Calculated properties

Q: What does DFT (r2SCAN) give for intermetallic In6GaBi (No. 123)?
A: The length of lattice vector a is 4.914 angstrom and the lattice parameter c is 8.707 angstrom.

Q: What does revM11 give for In2Ga3Al3N8 (indium gallium aluminum nitride) (No. 8)?
A: The computed largest energy gap near the Fermi level is 8.379 eV and the computed energy gap between occupied and unoccupied states is 8.379 eV.

Task: estimate the SOGGA11 result for stannite-type SnZnAg2S4.
Answer: computed largest energy gap near the Fermi level 0.682 eV and computed energy gap between occupied and unoccupied states 0.682 eV

Task: estimate the DFT (PBEsol) result for a neutral Pt vacancy (V_Pt) (site 5 of 5) in intermetallic Mg3WPt12 (No. 123) (32 atoms per supercell).
Answer: N(E) within ~0.4 eV of EF 0.675 states/eV per atom

Q: What does AM05 give for the (110) surface of Cd2OS (No. 36) (d_slab = 3.5 Å)?
A: The ionization energy is 5.68 eV.

Q: What does SOGGA give for HfNiGe2 (hafnium nickel germanide) (No. 129) (remark: doubtful: it includes the strain energy of another functional's geometry)?
A: The E_form is -0.64 eV atom⁻¹.

Task: estimate the PBEsol+DMFT result for LaRuFeP2 (lanthanum ruthenium iron phosphide) (No. 119).
Answer: highest long-lived on-site d-electron moment in the paramagnetic (PM) phase 0.225 μB, instantaneous d-shell moment (maximum over sites) 1.702 μB and quasiparticle mass enhancement 1.187

Task: estimate the DFT (r2SCAN) result for Ga7PAs5Sb (No. 1).
Answer: length of lattice vector a 4.035 angstrom, b-axis lattice constant 6.977 angstrom and lattice parameter c 12.09 angstrom

Q: What does N12 give for In8AsP2Sb5 (No. 8)?
A: The mixing energy relative to In8P3Sb5 and In8As3Sb5 in the Cm structure is 0.239 meV/atom.

Task: estimate the PET-OMat-S (machine-learned potential) result for the (001) surface of CoCr2Se4 (C2/m) (5.4 Å film) (remark: doubtful: the cells may differ in a second way, such as a distortion that only some of them made, so their differences needn't come from the stated change).
Answer: surface energy 0.75 J m⁻²

Task: estimate the DFT (r2SCAN) result for a neutral In vacancy (V_In) in InPO4 (No. 141) (36-atom host supercell, chemical potentials taken from the elemental phases).
Answer: ΔEf 10.09 eV

Task: estimate the DFT (PBEsol) result for the (010) surface of intermetallic RuNi5 (No. 59) (d_slab = 7.5 Å).
Answer: magnetic moment 0.19 Bohr magnetons per atom